{"compound": "TiS2", "space_group": "P63/mmc", "method": "rev-vdW-DF2", "calculated band gap [eV]": 0.0, "lab value": "TiS2 (C6 (CdI2 type), P-3m1): optical gap = 0.7 eV (298 K, near-stoichiometric, slightly Ti-rich)"}
{"compound": "BaNb6O16", "space_group": "No. 38", "method": "HSE", "calculated band gap [eV]": 3.1}
{"compound": "Cs3NaS4", "space_group": "No. 71", "method": "r²SCAN", "calculated band gap [eV]": 1.6}
{"compound": "LaScRu2O6", "space_group": "No. 146", "method": "MN15-L", "calculated band gap [eV]": 0.0}
{"compound": "ramsdellite-type TiO2", "method": "DD-r2SCANH", "calculated band gap [eV]": 4.5, "lab value": "TiO2 (phase not stated): band gap = 3.03 eV (300 K)"}
{"compound": "Pd3GeSe5", "space_group": "No. 146", "method": "HSE", "calculated band gap [eV]": 0.0}
{"compound": "MnFe3", "space_group": "No. 194", "method": "AM05", "calculated band gap [eV]": 0.0}
{"compound": "Mg3SnSe2Te2", "space_group": "No. 160", "system": "+2.4% (11-20) biaxial strain, out-of-plane dimension fixed", "method": "HSE", "calculated band gap [eV]": 0.8}